Task: estimate the r2SCAN+rVV10 result for the (001) facet of CuPt₂F₁₂ [#2] (F termination above F, F and Pt) (remark: The work function lies outside the usual range, so it may be wrong).
Answer: shift of the outer F atoms toward the vacuum, relative to the slab midplane -0.01 angstrom

Task: estimate the DFT-r2SCAN result for the (001) surface of Y2Mn2Si2C [C2/m] (ending in Si over Y).
Answer: shift of the outer Si atoms toward the vacuum, relative to the slab midplane -0.01 angstrom

Task: estimate the DFT-r2SCAN result for the (010) facet of MgNb₂S₄ [#58] (half a layer of Mg termination above 2 S).
Answer: shift of the outer Mg atoms toward the vacuum, relative to the slab midplane -0.32 angstrom

Task: estimate the r2SCAN+rVV10 result for the (100) facet of anti-Th3P4-type Yb₄As₃ (half a layer of As termination above 2 Yb).
Answer: shift of the outer As atoms toward the vacuum, relative to the slab midplane -0.19 angstrom

Q: What does DFT-r2SCAN give for the (100) facet of Mg [#229] (half a layer of Mg termination above Mg)?
A: The shift of the outer Mg atoms toward the vacuum, relative to the slab midplane is -0.15 angstrom.

Task: estimate the DFT-r2SCAN result for the (10-11) surface of Mo2N [P63/mmc] (ending in N over Mo).
Answer: shift of the outer N atoms toward the vacuum, relative to the slab midplane -0.21 angstrom

Q: What does DFT-r2SCAN give for the (110) facet of Fe₄Ga [#87] (half a layer of Ga termination above Fe)?
A: The shift of the outer Ga atoms toward the vacuum, relative to the slab midplane is 0.04 angstrom.

Task: estimate the DFT-r2SCAN result for the (110) facet of chalcopyrite ZnSiP₂ [#122] (ZnSiP₂ termination above ZnSiP₂).
Answer: shift of the outer Zn atoms toward the vacuum, relative to the slab midplane -0.38 angstrom and shift of the outer Si atoms toward the vacuum, relative to the slab midplane -0.44 angstrom

Q: What does DFT-r2SCAN give for the (120) surface of LiB6C [Amm2] (ending in LiB over 2 B)?
A: The shift of the outer B atoms toward the vacuum, relative to the slab midplane is -0.12 angstrom and the shift of the outer Li atoms toward the vacuum, relative to the slab midplane is -0.01 angstrom.

Task: estimate the r2SCAN+rVV10 result for the (111) facet of rock-salt LaBi (half a layer of Bi termination above La).
Answer: shift of the outer Bi atoms toward the vacuum, relative to the slab midplane -0.16 angstrom

Q: What does DFT-r2SCAN give for the (001) facet of beta-Fe₂O(PO₄) (half a layer of Fe termination above 2 O)?
A: The shift of the outer Fe atoms toward the vacuum, relative to the slab midplane is -0.67 angstrom.

Q: What does DFT-r2SCAN give for the (123) facet of YSc₅In₆ [#71] (YSc₅In₆ termination above YSc₅In₆)?
A: The shift of the outer In atoms toward the vacuum, relative to the slab midplane is 0.06 angstrom, the shift of the outer Sc atoms toward the vacuum, relative to the slab midplane is -0.06 angstrom and the shift of the outer Y atoms toward the vacuum, relative to the slab midplane is 0.14 angstrom.

Task: estimate the DFT-r2SCAN result for the (012) facet of NiCu [#59] (NiCu termination above NiCu).
Answer: shift of the outer Ni atoms toward the vacuum, relative to the slab midplane -0.06 angstrom and shift of the outer Cu atoms toward the vacuum, relative to the slab midplane 0.02 angstrom

Task: estimate the DFT-r2SCAN result for the (0001) facet of Y₂Rh₃Pt [#166] (half a layer of Pt termination above Y).
Answer: shift of the outer Pt atoms toward the vacuum, relative to the slab midplane -0.03 angstrom

Q: What does DFT-r2SCAN give for the (101) surface of Ba2MnZn2As2O2 [I4/mmm] (ending in half a plane of MnO over As)?
A: The shift of the outer Mn atoms toward the vacuum, relative to the slab midplane is -0.25 angstrom and the shift of the outer O atoms toward the vacuum, relative to the slab midplane is -0.22 angstrom.

Task: estimate the r2SCAN+rVV10 result for the (401) facet of Ge₂AsS₂ [#12] (S termination above Ge, S, As, Ge, S and Ge).
Answer: shift of the outer S atoms toward the vacuum, relative to the slab midplane -0.13 angstrom

Q: What does r2SCAN+rVV10 give for the (10-110) facet of TaSe₂ [#166] (half a layer of Se termination above Ta)?
A: The shift of the outer Se atoms toward the vacuum, relative to the slab midplane is -0.01 angstrom.

Q: What does DFT-r2SCAN give for the (010) surface of La4N2Se2S [C2/m] (ending in La4N2Se2S over La4N2Se2S)?
A: The shift of the outer N atoms toward the vacuum, relative to the slab midplane is -0.04 angstrom, the shift of the outer Se atoms toward the vacuum, relative to the slab midplane is -0.41 angstrom and the shift of the outer S atoms toward the vacuum, relative to the slab midplane is 0.06 angstrom.

Q: What does DFT-r2SCAN give for the (110) facet of VCrMnAl [#216] (VCrMnAl termination above VCrMnAl)?
A: The shift of the outer V atoms toward the vacuum, relative to the slab midplane is -0.03 angstrom, the shift of the outer Cr atoms toward the vacuum, relative to the slab midplane is 0.10 angstrom, the shift of the outer Mn atoms toward the vacuum, relative to the slab midplane is 0.04 angstrom and the shift of the outer Al atoms toward the vacuum, relative to the slab midplane is 0.07 angstrom.

Task: estimate the r2SCAN+U result for the (111) facet of InMoO₄ [#65] (O termination above O and InMo).
Answer: shift of the outer O atoms toward the vacuum, relative to the slab midplane -0.12 angstrom

Q: What does DFT-r2SCAN give for the (001) facet of BiCrO₄F [#12] (O termination above CrO)?
A: The shift of the outer O atoms toward the vacuum, relative to the slab midplane is -0.16 angstrom.

Q: What does DFT-r2SCAN give for the (010) surface of La2SnS5 [Pbam] (ending in half a plane of SnS over S)?
A: The shift of the outer Sn atoms toward the vacuum, relative to the slab midplane is -0.35 angstrom and the shift of the outer S atoms toward the vacuum, relative to the slab midplane is 0.13 angstrom.

Task: estimate the DFT-r2SCAN result for the (010) facet of Zr₂Se [#58] (Zr termination above ZrSe).
Answer: shift of the outer Zr atoms toward the vacuum, relative to the slab midplane -0.38 angstrom

Q: What does DFT-r2SCAN give for the (310) facet of Mo₅As₄ [#87] (As termination above Mo, As and Mo)?
A: The shift of the outer As atoms toward the vacuum, relative to the slab midplane is 0.20 angstrom.

Q: What does DFT-r2SCAN give for the (010) surface of Na3VOS3 [Cmc21] (ending in Na3S3 over VO)?
A: The shift of the outer S atoms toward the vacuum, relative to the slab midplane is 0.02 angstrom.

Task: estimate the DFT-r2SCAN result for the (110) facet of SrMg₂V₂O₈ [#110] (half a layer of O termination above O (out of MgV₂O₄), MgV₂O₃ (out of MgV₂O₄), half a layer of O and O).
Answer: shift of the outer O atoms toward the vacuum, relative to the slab midplane -0.16 angstrom

Q: What does r2SCAN+rVV10 give for the (01-11) surface of hexagonal Sb2Te [P-3m1] (ending in Te over Sb)?
A: The shift of the outer Te atoms toward the vacuum, relative to the slab midplane is 0.01 angstrom.

Q: What does DFT-r2SCAN give for the (101) facet of Tb₂FeGa₈ [#123] (half a layer of Ga termination above Ga and Tb)?
A: The shift of the outer Ga atoms toward the vacuum, relative to the slab midplane is -0.18 angstrom.

Task: estimate the DFT-r2SCAN result for the (11-20) facet of MgScAlO₄ [#160] (MgScAlO₄ termination above MgScAlO₄).
Answer: shift of the outer Mg atoms toward the vacuum, relative to the slab midplane 0.00 angstrom, shift of the outer Sc atoms toward the vacuum, relative to the slab midplane -0.23 angstrom and shift of the outer Al atoms toward the vacuum, relative to the slab midplane -0.20 angstrom

Q: What does r2SCAN+rVV10 give for the (101) facet of In₄Sb₃Se [#121] (half a layer of Se termination above In)?
A: The shift of the outer Se atoms toward the vacuum, relative to the slab midplane is -0.38 angstrom.

Task: estimate the DFT-r2SCAN result for the (20-1) facet of Sr₂InGa₂ [#12] (Sr termination above SrGa).
Answer: shift of the outer Sr atoms toward the vacuum, relative to the slab midplane -0.01 angstrom

Q: What does DFT-r2SCAN give for the (110) facet of fcc Ca [#225] (Ca termination above Ca)?
A: The shift of the outer Ca atoms toward the vacuum, relative to the slab midplane is -0.04 angstrom.